Calculated properties

[r2SCAN+rVV10] amorphous SiO2 surface carrying 4.1 × 10¹⁴ OH/cm², band of the Si-O stretch of O bonded to Hf and Si (mixed with the Si-O stretch of OH bonded to Si; motion of the slab's own bonds; the higher in wavenumber of 2 such; one mode per cell) at the reacting site after the step O-H* + O-Hf(C5H5)(NMe2)2* → (O)2Hf(C5H5)(NMe2)* + HNMe2 (earlier: HfCp(NMe2)3 binds at O-H and loses NMe2 as HNMe2), lateral cell size 1.5 nm² (remark: one small patch, and a learned potential made the glass; the product may have lower forms): mean internuclear distance r of the bonds taking part in the stretch = 1.616 angstrom, longitudinal interatomic force constant (Cartesian IFC) of the bond = 25.5 eV/Å², relative contribution of the named vibration to the band = 39 %
[DFT-LDA] wurtzite GaN co-doped with Zn (16.7% of cation sites) and Ge (16.7% of cation sites), 0 GPa, Ga32Zn8Ge8N48 quasirandom supercell, single configuration (remark: not checked against measurements): static dielectric constant perpendicular to c at fixed strain = 10.41, εzz (static, z ∥ c) at constant strain = 11.37
[r2SCAN+rVV10] a free-standing (110) film of 8 cation layers cut from polar orthorhombic (Pca21) HfO2, polar axis c, bare (remark: not checked against measurements): cation layer 1 effective coordination number (layers numbered from the surface, mean of top and bottom) = 5.3, cation layer 2 effective coordination number (layers numbered from the surface, mean of top and bottom) = 6.7, cation layer 3 effective coordination number (layers numbered from the surface, mean of top and bottom) = 6.9, cation layer 4 effective coordination number (layers numbered from the surface, mean of top and bottom) = 6.8
[r2SCAN-D4/SMD//B3LYP-D4] the aqueous cleavage of the Si-N bond of SiF-NH at a corner of the cage Si4(NH)6, whose other corners bear H (a cluster model of silicon nitride) by OH⁻, 3 further explicit waters, etchant at 1 mol/L, associative path (remark: this method missed its lab check): Gibbs free energy of association of the separated reactants into the reactant complex at 25 °C = 26.2 kJ/mol, first transition-state free energy referenced to the reactants at infinite separation (silicon–oxygen bond formation, 25 °C) = 48.1 kJ/mol, Gibbs free energy of the first intermediate (adduct) relative to the separated reactants at 25 °C = -14.2 kJ/mol, G(TS2) − G(separated reactants) for H transfer at 25 °C = -6.1 kJ/mol, G_rel of intermediate 2 (adduct, 25 °C, reference: reactants at infinite separation) = -11.7 kJ/mol, TS3 free energy vs. free reactants (Si-N bond rupture, 25 °C) = -9.6 kJ/mol
[HSE06 on r2SCAN geometries] amorphous InGaZnO4 of low density (5.24 g/cm³), Zn atom (neighbours O at 1.97, 1.99, 2.02 and 2.09 Å; nearest metal Ga at 2.92 Å; 3.9 Å from the defect) at an O vacancy (charge +1; the missing O was bonded to 1 In, 1 Ga and 1 Zn; nearest metals Ga at 1.6 Å, Zn at 2.4 Å, In at 3.3 Å, Zn at 3.3 Å and Zn at 3.4 Å) (remark: a learned potential made the glass; this form is never the stable one in HSE06): s contribution to the local spin moment in the PAW sphere = 0.004 electrons, p-orbital spin population in the atom's PAW sphere = 0.000 electrons, d spin density integrated over the atom's PAW sphere = 0.002 electrons
[ωB97X-D3(BJ)] gaseous Fe(CO)4(SMe2)⁻, doublet, in loosely held pieces, anion of: tetracarbonyl(dimethyl sulfide)iron: Hirshfeld charge on Fe = -0.15 e, Hirshfeld spin population on the Fe atom = 0.82
[r2SCAN-D4//ωB97X-D3(BJ)] gaseous CoCl2(NH3), name: amminedichlorocobalt (remark: not checked against measurements): VIE = 8.76 eV, first adiabatic ionization energy = 8.54 eV, EA_vert = 1.40 eV, adiabatic electron affinity for forming the anion as weakly bound fragments = 1.67 eV, vertical detachment energy of the anion (weakly bound fragments) = 2.84 eV
[r2SCAN+rVV10] pseudomorphic Re on Al(111): in-plane biaxial strain relative to the film's own bulk hcp (0001) (positive = tensile) = 2.5 %
[scalar-relativistic PBE0] isolated system of one neutral helium atom and one neutral argon atom, head-on impact, CM-frame energies, lowest electronic state obtained (remark: the same calculation in r2SCAN missed its lab check on noble gases' repulsion below 80 eV): minimum internuclear distance at a collision energy of 1000 eV = 0.1906 angstrom, minimum internuclear distance at a collision energy of 3000 eV = 0.0963 angstrom
[ωB97M-V//ωB97X-D3(BJ)] dissociative electron capture by gaseous FeCl2(CO)3 to give FeCl(CO)3 + Cl⁻ (remark: not checked against measurements; far from the other functionals; a ground state's spin is unsure): thermochemical reaction threshold ΔE(0 K) = -0.44 eV
[r2SCAN meta-GGA] a-InGaZnO (In:Ga:Zn = 2:2:1), O atom (bonded to 3 In and 1 Ga; 3.41 Å from the defect) at interstitial H (charge -1; as H on metal; nearest metals Ga at 1.5 Å, Ga at 2.5 Å, In at 2.6 Å, In at 3.0 Å and In at 3.1 Å) (remark: such values missed their lab check; a learned potential made the glass; usually not the lowest form at this charge; includes a lasting rearrangement of the glass): C_Q(¹⁷O) = 2.77 MHz, EFG asymmetry parameter η = 0.60
[DD-PBE0 on HSE06 geometries] bixbyite indium oxide in Ia-3, Si_In–N_O, charge +1, spin 1/2, on the In site with 6 O at a mean 2.19 Å, about C1 symmetry, nucleus: In with 5 O at 2.13 to 2.40 Å and 1 N at 2.14 Å, 2.14 Å from the atom with the most spin (remark: this charge is never the stable one): CQ(¹¹⁵In) = -167 MHz, N↑ − N↓ in the atom's Voronoi cell = -0.004 electrons
[r2SCAN + defect scattering theory] CoSi (cobalt monosilicide) in P2_13, Fe_Co center (remark: not checked against measurements; only the initial slope, as a whole at.% may add far less; it's magnetic in only some functionals): dρ_0/dc (c → 0) = 245 μΩ cm per at.%
[r2SCAN-D4//ωB97X-D3(BJ)] e + V(OH)2 → OH + V(OH)+ + 2e (dissociative ionization, gas phase) (remark: not checked against measurements): thermochemical reaction threshold ΔE(0 K) = 12.00 eV
[rev-vdW-DF2//r2SCAN+rVV10] TiCl4/Si0.5Ge0.5(100) with OH bonded to the dimer Si and H bonded to the dimer Ge, alternating from side to side along the row, intact molecule, surface coverage 0.82 nm^-2 (remark: not checked against measurements; one random arrangement of the alloy): ΔE_ads (negative means binding) = -0.76 eV
[rev-vdW-DF2//r2SCAN+rVV10] surface-fluorinated rutile-type SnO2(110) with an areal F density of 9.3 nm⁻², reaction Sn(CH3)3* + F* + CH4(g) → Sn(CH3)4* + HF(g) at a top Sn atom (originally bonded to 5 O and 1 F), lateral cell area of 1.29 nm² (remark: not checked against measurements; a state may be metastable; sensitive to the slab's thickness; the last uptake includes an O atom's return to its site): reaction energy for uptake of the ligand = 2.44 eV
[r2SCAN+rVV10] pristine NiSi(010) in the Pnma setting with b as the smallest lattice parameter, C atom (in CO; bonded to O, and to Ni of the surface) of reacted Mo(CO)6 (split into C5MoO5 (on Ni and Si) and CO (on Ni)), adsorbed at a surface density of 0.89 × 10¹⁴ per cm² (remark: the thin slab distorts; the surface is metastable, as it has a lower form; other products may be lower): C–O bond length = 1.14 angstrom, carbon–nickel bond distance to the surface = 1.78 angstrom, height above the topmost non-hydrogen atom of the adsorbate-free surface = 2.0 angstrom
[HSE06 ΔSCF on r2SCAN geometries] sinoite (disilicon dinitride oxide), V_O–B_Si, charge +1, atom: N with 1 B at 1.47 Å and 2 Si at 1.74 to 1.75 Å, 1.5 Å from the defect (remark: such values missed their lab check): N 1s BE shift vs. pristine crystal = 0.69 eV
[ωB97M-V//ωB97X-D3(BJ)] gaseous TaF5(py), name: pentafluoro(pyridine)tantalum: energy change on structural relaxation of the cation after vertical ionization = -0.35 eV, ΔE_relax (anion, neutral geometry → anion geometry) = -0.51 eV
[r2SCAN+rVV10//rev-vdW-DF2] PFO(ads) → PO(ads) + F(ads) on the Mo(110) surface (remark: the same calculation in rev-vdW-DF2 missed its lab check): forward activation barrier from the adsorbed reactant = 0.73 eV
[RPBE] pseudomorphic zirconium on tantalum (100) (remark: the same calculation in r2SCAN+rVV10 missed its lab check on wetting): energy per atom to add ML 1, referenced to strain-free bulk metal (negative if wetting) = -0.72 eV, energy per atom to add ML 2, referenced to strain-free bulk metal = 0.29 eV, energy per atom to add ML 3, referenced to strain-free bulk metal = 0.01 eV, first-monolayer wetting energy per unit area relative to the bulk metal (negative = wetting) = -1.03 J/m^2, Eb(1 ML) = (E_slab + N E_atom − EML/slab)/N = 6.37 eV, burial energy per atom of the first monolayer, below the substrate's top layer = 1.36 eV
[transition-state theory on r2SCAN+rVV10] Si(100)-(2×1), with one Cl on each dimer atom, etch step (*Ge)2SiCl2 + HCl(g) → (*Ge)SiCl3 + *GeH (HCl breaking the Si-Ge back bond; once the site has reacted with 1 Cl2; Ge in place of two of the site's Si neighbours), 1.18 nm² cell (remark: this method missed its lab check on barriers; a lower path may exist; includes the strain of a crowded layer): log10 of the gas-surface reaction rate per open site in s⁻¹ at 1 Torr and 25 °C, gas phase as the initial state = -25.2, log10 of the gas-surface reaction rate per open site in s⁻¹ at 1 Torr and 250 °C, gas phase as the initial state = -13.3, log10 of the gas-surface reaction rate per open site in s⁻¹ at 1 Torr and 600 °C, gas phase as the initial state = -6.8, log10 k (k in s⁻¹) at 25 °C, starting from the adsorbed state = -19.1, log10 k (k in s⁻¹) at 250 °C, starting from the adsorbed state = -6.2
[PBE0-D3(BJ)/SMD//B3LYP-D4 with 12 explicit outer waters] aqueous equilibrium [MoO3(OH)]⁻ + C2H2O4 ⇌ [MoO2(C2O4)(OH)(H2O)]⁻, ligand, in any protonation state: oxalate (remark: not checked against measurements, and ωB97M-V/SMD's mean absolute error on binding constants is 1.8 log units): decadic logarithm of Keq at 25 °C = 3.2
[CCSD(T)//ωB97X-D3(BJ)] gaseous RuO2F, name: fluorodioxoruthenium (remark: not checked against measurements): VIE = 10.86 eV, EA_vert = 2.58 eV, electron affinity E(optimized neutral) − E(optimized anion) = 3.07 eV, VDE of the anion = 3.15 eV